Calculated properties

Cs2NiF4 in I4/mmm by r2SCAN → magnetic moment 0.0 μ_B/atom